Simulation summary

Compound, Space group, Case, Functional, Result
tetragonal Pd5CdP (palladium cadmium phosphide), P4/mmm, -, GGA-PBEsol, V/N 15 Å³ per atom
rhombohedral Al2 P1 Sb1, R3m, -, HISS, calculated E_g 1.2 eV
rhombohedral C1 Cr2 P2, R-3m, -, HSE06+D3(BJ), θ_D from elastic constants 697.7 K
cubic La2ZnSi (lanthanum zinc silicide), Fm-3m, with the lattice vectors of La2AgSi, GGA-PBEsol, ρ(300 K) 47 μΩ-cm
trigonal Cl1 H2 I3 Lu2, P3m1, -, DFT-LDA, V/N 22 Å³ per atom
hexagonal intermetallic LaAuSn, P63mc, (0001) plane strained biaxially by +1%, OFR2, V/N 26 Å³ per atom
tetragonal Ba2 K1 O1 Sb1, P4/mmm, -, BLYP+D3, harmonic average of the effective mass of holes over crystal directions 0.191 m₀
tetragonal cadmium gallium oxide (CdGa2O4), P-42m, -, SevenNet-0 (machine-learned potential), second-order elastic constant C44 31.99 GPa; Poisson's ratio (Hill) 0.338
orthorhombic C2 Si1 Ti1, Pmc21, -, r²SCAN, electron band mass 0.95 m₀
orthorhombic Br2 F2 Pd1 Rb2, Pmm2, -, r²SCAN, electron band mass 1.20 m₀
Ag2HSeI, P21/m, -, r²SCAN, theoretical density 5.601 g/cm³; average nearest-neighbor distance ⟨d_NN⟩ 2.221 Å; unit cell dimension a 7.369 Å; b lattice parameter 4.602 Å; lattice parameter c 7.429 Å; conventional unit-cell parameter β 95.96 deg
trigonal Ge1 Si1 Sn2, P3m1, -, HSE12s, calculated E_g 0.0 eV